Simulation summary

According to anisotropic Eliashberg theory in r²SCAN, Ga3S4 [No. 227] (spin-orbit: if heavy) has a superconducting temperature by anisotropic Eliashberg theory in r2SCAN, with any correction for spin-orbit coupling of 1.7 K.
According to anisotropic Eliashberg theory in r²SCAN, Ti2Nb4O [No. 12] (spin-orbit: if heavy) has a superconducting temperature by anisotropic Eliashberg theory in r2SCAN, with any correction for spin-orbit coupling of 11.1 K.
At the anisotropic Eliashberg theory in r²SCAN level, Zr3ON [No. 148] shows a superconducting temperature by anisotropic Eliashberg theory in r2SCAN, with any correction for spin-orbit coupling of 5.7 K.
At the anisotropic Eliashberg theory in r²SCAN level, NbV2 [No. 227] (spin-orbit: if heavy) shows a superconducting temperature by anisotropic Eliashberg theory in r2SCAN, with any correction for spin-orbit coupling of 14.5 K.
According to anisotropic Eliashberg theory in r²SCAN, LiV3B8 [No. 191] (spin-orbit: if heavy) has a superconducting temperature by anisotropic Eliashberg theory in r2SCAN, with any correction for spin-orbit coupling of 0.1 K.
According to anisotropic Eliashberg theory in r²SCAN, Ti3Ru3AsP2 [No. 189] (spin-orbit: if heavy) has a superconducting temperature by anisotropic Eliashberg theory in r2SCAN, with any correction for spin-orbit coupling of 11.4 K.
According to anisotropic Eliashberg theory in r²SCAN, Li2PdH3 [No. 12] (spin-orbit: if heavy) has a superconducting temperature by anisotropic Eliashberg theory in r2SCAN, with any correction for spin-orbit coupling of 0.0 K.
At the anisotropic Eliashberg theory in r²SCAN level, NbAl5 [P6322] shows a superconducting temperature by anisotropic Eliashberg theory in r2SCAN, with any correction for spin-orbit coupling of 13.7 K.
At the anisotropic Eliashberg theory in r²SCAN level, ScZrC2 [No. 166] (spin-orbit: if heavy) shows a superconducting temperature by anisotropic Eliashberg theory in r2SCAN, with any correction for spin-orbit coupling of 2.8 K.
At the anisotropic Eliashberg theory in r²SCAN level, ZrZn3 [No. 221] (spin-orbit: if heavy) shows a superconducting temperature by anisotropic Eliashberg theory in r2SCAN, with any correction for spin-orbit coupling of 2.3 K.
According to anisotropic Eliashberg theory in r²SCAN, Ca2BeSi3 [No. 191] (spin-orbit: if heavy) has a superconducting temperature by anisotropic Eliashberg theory in r2SCAN, with any correction for spin-orbit coupling of 2.1 K.